When the point defect B_i in L12 AuPd3 is calculated with DFT (r2SCAN), the change in total cell magnetisation on addition of one boron atom is -3.19 μ_B.